TASK run on Al2GaIn3P6 (Pm), neutral Ga-on-In antisite (Ga_In) (site 2 of 3), simulation box of 24 atoms finished: calculated widest DOS gap near the Fermi level EF = 2.484 eV, calculated electronic gap between occupied and empty levels = 2.484 eV
AM05 run on Ca3Cu2Sb4Zn2 (P-3m1), neutral Zn-on-Sb antisite (Zn_Sb) (4-fold site), pure-element reservoirs, 44-atom supercell (remark: doubtful: it includes the strain energy of another functional's geometry) finished: defect formation energy = 1.62 eV
AM05 run on In2ScZr9 (P4/mmm), neutral Zr vacancy defect (Vac_Zr) (site 3 of 4), pure-element reservoirs, 24-atom supercell (remark: doubtful: it includes the strain energy of another functional's geometry) finished: defect formation energy = 2.13 eV
r2SCAN+rVV10 run on Al2CoGa2RuSc3 (Pm) (remark: doubtful: it includes the strain energy of another functional's geometry) finished: energy of mixing ΔE_mix (reference states: Sc3RuCoGa4 and Sc3RuCoAl4, both in space group P-6) = -27.33 meV atom⁻¹
DFT (LDA) run on CNVZr (R-3m) finished: mean density of states in a window of roughly ±0.2 eV centred on EF = 0.494 states/eV per atom
vdW-DF2 run on Au2Ag7Ga2 (C2/m) finished: calculated E_gap = 0.00 eV
TASK run on NaNdO4Ti (P4/nmm) finished: highest spin magnetic moment among all atomic sites = 2.880 μB
SG4 run on Hf3RhCo2 (Cmmm), (010) surface, 13.4 Å film finished: mean density of states in a window of roughly ±0.2 eV centred on EF = 0.877 states/eV per atom
EAM (force field) run on AlCo3CuTa (R3m) finished: K0 = 154 GPa
hybrid DFT (HSE06) run on Zn5S2SeTe2 (I-4m2), (100) surface, 6.1 Å film finished: ionisation energy = 5.55 eV
DFT (r2SCAN) run on NiAgCuAl4 (Pm) (remark: doubtful: it includes the strain energy of another functional's geometry) finished: formation energy per atom = -0.13 eV atom⁻¹
DFT (r2SCAN) run on Sc6Sb2P (P-62m), neutral Sc interstitial, 27-atom cell, from the pure elements finished: defect formation energy = 3.48 eV
PET-OMat-S (machine-learned potential) run on PS2Se3Y6(010) slab (C2/m), thickness t = 11.8 Å finished: E_surf = 0.79 J/m²
MACE-MPA-0 (machine-learned potential) run on CdGa2Hf (C2/m) finished: average volume per atom = 18.3 Å³/atom
DFT (PBEsol) run on CdK2P2Rb2(11-20) slab (R-3m), thickness t = 8.7 Å finished: E_surf = 0.28 J/m²
MACE-MPA-0 (machine-learned potential) run on BaSrPtO3 (C2/m) (remark: without LO-TO splitting) finished: ω_max(Γ) = 496 cm⁻¹